Computed values

Calculations on a neutral Cd vacancy (VCd) (site 3 of 5) in monoclinic Zn2Cd5S7 (#8) (28-atom host supercell, chemical potentials taken from the elemental phases) with DFT (r2SCAN) yield an E_f of 4.49 eV. With DFT (r2SCAN), we obtain for a neutral La vacancy (VLa) in tetragonal Al2Ag6La (#123) (36-atom host supercell, chemical potentials taken from the elemental phases) an E_f of 4.25 eV. With DFT (r2SCAN), we obtain for neutral S on the Se site (SSe) in monoclinic Zn3CdS3Se (#8) (32-atom host supercell, chemical potentials taken from the elemental phases) an E_f of -0.19 eV. With DFT (r2SCAN), we obtain for a neutral Mg vacancy (site 1 of 3) in Mg3GaAlN4 (Cc) (36-atom cell, from the pure elements) (remark: doubtful: the cell isn't fully relaxed) an E_f of 4.13 eV. With SG4, we obtain for a neutral Ru vacancy (VRu) (next to 4 Al and 4 Ta) in trigonal Al3Ru6Ta2Ti (#164) (36-atom host supercell, chemical potentials taken from the elemental phases) (remark: doubtful: it includes the strain energy of another functional's geometry) an E_f of 2.97 eV. With DFT (r2SCAN), we obtain for a neutral Pt vacancy (VPt) in monoclinic In3Pt2Y2 (#12) (28-atom host supercell, chemical potentials taken from the elemental phases) an E_f of 2.32 eV. With rev-vdW-DF2, we obtain for a neutral W vacancy (VW) (next to 6 Se) in hexagonal W3TaSe6Te2 (#187) (36-atom host supercell, chemical potentials taken from the elemental phases) (remark: doubtful: it includes the strain energy of another functional's geometry) an E_f of 4.52 eV. Calculations on a neutral Sn-on-Ca antisite (9-fold site) in Ca5Sn2Sb (I4/mcm) (32-atom cell, from the pure elements) with DFT (r2SCAN) yield an E_f of 1.29 eV.